First-principles data

SiIN(CH3)2(ads) on the mixed Mo–Si termination of tetragonal MoSi2(110) | rev-vdW-DF2 (remark: an adsorbate has partly split; some starts fell apart, so it may be short-lived) | nearest surface Mo distance from adsorbate N 2.25 angstrom | shortest bond from adsorbate Si to surface Si 2.36 angstrom | nearest surface Mo distance from adsorbate Si 2.85 angstrom | nearest surface Mo distance from adsorbate I 2.80 angstrom | r(C–N) within the adsorbate 1.48 angstrom | r(N–Si) within the adsorbate 1.90 angstrom